DFT results

## ScZnAsO (R-3m)
r2SCAN results
mean atomic volume: 15.6 A^3/atom

## Sn₃S₄Te₂ (P3m1)
rVV10 results
mean atomic volume: 26.6 A^3/atom

## CoIrGe₂Si₂ (R3̄m)
PET-OMat-S (machine-learned potential) results
mean atomic volume: 15.3 A^3/atom

## Nb₂TaMo (Cmm2)
r2SCAN results
mean atomic volume: 17.4 A^3/atom